compound & symmetry & case & observed & functional & result \\
\hline
PtNiGe2 & P21/m & -1.5% biaxial strain in the (001) plane & - & DFT (PBEsol) & length of lattice vector a 5.372 Å; lattice parameter b 3.542 Å; unit cell dimension c 6.103 Å; ρ_calc 11.41 g cm⁻³; average nearest-neighbour interatomic distance 2.383 Å; shortest Pt–X distance (X in the first shell) 2.484 Å \\
MgNi2Ta2O8 & C2/c & - & - & DFT (r2SCAN) & magnetization M 0.31 μ_B/atom \\
K₃NaCr₂O₈ & #164 & - & refractive index 1.7278 (hexagonal, at 589 nm, in the basal plane) & DFT (PBE) & lowest zone-centre optic mode frequency (negative when imaginary) 28.93 cm-1; ε∞ (isotropic average) 2.725; directionally averaged long-wavelength refractive index 1.651; optical anisotropy Δn (ne − no) 0.012 \\
In₂TeP & #74 & at p = 2 GPa & - & PBE+D3(BJ) & N(E) within ~0.2 eV of EF 0.194 states/eV per atom \\